Calculated properties

Formula, System, Method, Remark, Initial-state O 1s core-level binding energy shift relative to the O average in the defect-free film [eV], Initial-state O 1s core-level binding energy shift relative to the same atom in the defect-free structure [eV]
amorphous 1:2:1 indium-gallium-zinc oxide, "O atom (bonded to 2 Ga and 1 Zn; 2.91 Å from the defect) at an O vacancy holding one H (charge -1; as H on metal; the missing O was bonded to 2 In and 1 Ga; nearest metals Zn at 1.6 Å, Ga at 1.7 Å, In at 2.3 Å, In at 2.5 Å and In at 3.7 Å)", r2SCAN meta-GGA, "not checked against measurements; a learned potential made the glass; metals trap two of the electrons, and in HSE06 such forms are almost never as stable as charge +1; without the cell's charged background, about 0.2 eV higher per unit of positive charge; with the core hole its sign may differ", -0.40, -0.09
amorphous 5:1:6 indium-gallium-zinc oxide, "O atom (bonded to 2 Ga and 1 Zn; 3.28 Å from the defect) at interstitial H (charge -1; as H on metal; nearest metals In at 1.9 Å, In at 2.1 Å, Zn at 2.7 Å, Zn at 2.9 Å and In at 3.1 Å)", r2SCAN meta-GGA, "not checked against measurements; a learned potential made the glass; usually not the lowest form at this charge; without the cell's charged background, about 0.2 eV higher per unit of positive charge; with the core hole its sign may differ", 0.43, 0.04
amorphous In-Ga-Zn oxide (In:Ga:Zn = 5:1:3), "O atom (bonded to 3 In and 1 Zn; 3.73 Å from the defect) at interstitial H (charge -1; as a hydroxyl; nearest metals In at 2.3 Å, Zn at 2.5 Å, In at 2.5 Å, In at 2.7 Å and Zn at 3.0 Å)", r2SCAN meta-GGA, "not checked against measurements; a learned potential made the glass; metals trap two of the electrons, and in HSE06 such forms are almost never as stable as charge +1; includes a lasting rearrangement of the glass; without the cell's charged background, about 0.2 eV higher per unit of positive charge; with the core hole its sign may differ", -0.05, -0.07
a-InZnO (In:Zn = 5:1), "O atom (neighbours Zn at 2.06 Å (which has 4 O), In at 2.17 Å (5 O), In at 2.22 Å (6 O), In at 2.33 Å (5 O); 2.49 Å from the defect) at an O vacancy (charge 0; the missing O was bonded to 3 In and 1 Zn; nearest metals In at 2.1 Å, Zn at 2.1 Å, In at 2.1 Å, In at 2.4 Å and In at 3.8 Å)", r2SCAN meta-GGA, not checked against measurements; a learned potential made the glass; it may ionize in a larger cell; with the core hole its sign may differ, 0.65, 0.50
amorphous In-Ga oxide (In:Ga = 1:2), "O atom (bonded to 1 In and 2 Ga; 2.38 Å from the defect) at interstitial H (charge +1; as a hydroxyl; nearest metals Ga at 2.3 Å, Ga at 2.4 Å, In at 2.8 Å, Ga at 3.0 Å and Ga at 3.0 Å)", r2SCAN meta-GGA, "not checked against measurements; a learned potential made the glass; without the cell's charged background, about 0.2 eV higher per unit of positive charge; with the core hole its sign may differ", -0.09, 0.16
amorphous Ga-Zn oxide (Ga:Zn = 1:5), "O atom (bonded to 1 Ga and 2 Zn; 3.72 Å from the defect) at an O vacancy (charge +2; the missing O was bonded to 1 Ga and 3 Zn; nearest metals Zn at 2.0 Å, Zn at 2.4 Å, Zn at 2.6 Å, Ga at 2.6 Å and Zn at 3.0 Å)", r2SCAN meta-GGA, "not checked against measurements; a learned potential made the glass; without the cell's charged background, about 0.2 eV higher per unit of positive charge; with the core hole its sign may differ", -0.45, -0.09
a-InZnO (In:Zn = 1:1), "O atom (bonded to 1 In and 2 Zn; 3.41 Å from the defect) at an O vacancy with one H 2.0 Å away (charge -1; as H on metal; the missing O was bonded to 1 In and 3 Zn; the metals nearest to the vacant site are In at 1.6 Å, Zn at 1.9 Å, Zn at 2.1 Å, Zn at 2.6 Å and Zn at 3.3 Å)", r2SCAN meta-GGA, "not checked against measurements; a learned potential made the glass; it may ionize in a larger cell; metals trap two of the electrons, and in HSE06 such forms are almost never as stable as charge +1; without the cell's charged background, about 0.2 eV higher per unit of positive charge; with the core hole its sign may differ", -0.59, -0.12
a-InGaO (In:Ga = 2:1), "O atom (bonded to 2 In and 1 Ga; 3.97 Å from the defect) at an O vacancy holding one H (charge +1; as H on metal; the missing O was bonded to 4 In; nearest metals In at 2.1 Å, In at 2.1 Å, In at 2.4 Å, In at 2.5 Å and Ga at 3.4 Å)", r2SCAN meta-GGA, "not checked against measurements; a learned potential made the glass; without the cell's charged background, about 0.2 eV higher per unit of positive charge; with the core hole its sign may differ", -0.46, 0.19